First-principles data

GW (G0W0 from HSE06) gives Mo3S4Se2 [No. 8] (at p = 2 GPa) a calculated band gap of 1.25 eV.